1. interface between MgCu₂ and O-terminated diamond(111): r²SCAN with HSE06 band edges (remark: this method failed its lab check) electron injection barrier 4.52 eV, hole injection barrier 0.78 eV
2. interface between Ti₂AlC and 4H-SiC(0001): r²SCAN with HSE06 band edges (remark: this method failed its lab check) electron injection barrier 1.03 eV, hole injection barrier 2.11 eV